Computed values

BaCaNb2O6 [P4/mmm] | MACE-MPA-0 (machine-learned potential) | elastic constant C44: 38.69 GPa | Poisson's ratio (Hill average): 0.334 | longitudinal speed of sound in a polycrystal: 6.764 km/s | transverse speed of sound in a polycrystal: 3.376 km/s | elastic Debye temperature: 471.2 K
Sb7As [R3m] | PBE | elastic constant C44: 25.14 GPa | Poisson's ratio (Hill average): 0.245 | longitudinal speed of sound in a polycrystal: 3.171 km/s | transverse speed of sound in a polycrystal: 1.843 km/s | elastic Debye temperature: 193.9 K
LuYAl2O6 [P4/mmm] | MACE-MPA-0 (machine-learned potential) | elastic constant C44: 142.3 GPa | Poisson's ratio (Hill average): 0.218 | longitudinal speed of sound in a polycrystal: 7.423 km/s | transverse speed of sound in a polycrystal: 4.455 km/s | elastic Debye temperature: 681.0 K
Hf6BSn2 [P-62m] | PET-OMat-S (machine-learned potential) | elastic constant C44: 83.71 GPa
Au3Ga [Pm-3m] | PBE | elastic constant C44: 20.07 GPa | Poisson's ratio (Hill average): 0.448 | longitudinal speed of sound in a polycrystal: 3.017 km/s | transverse speed of sound in a polycrystal: 0.927 km/s | elastic Debye temperature: 120.3 K
YNi4Al [P-6m2] | SevenNet-0 (machine-learned potential) | elastic constant C44: 66.74 GPa
wurtzite AlP [P63mc] | PET-OMat-S (machine-learned potential) | elastic constant C44: 39.18 GPa | Poisson's ratio (Hill average): 0.265 | Vickers hardness (empirical estimate): 6.997 GPa | longitudinal speed of sound in a polycrystal: 7.930 km/s | transverse speed of sound in a polycrystal: 4.485 km/s | elastic Debye temperature: 539.2 K; vs observed: AlP (F-43m): microindentation hardness 5.5 GPa, Debye temperature 687 K (300 K)
Al (aluminum) [Fm-3m] | PBE | elastic constant C44: 35.02 GPa; vs observed: C44 29 GPa (fcc, single crystal)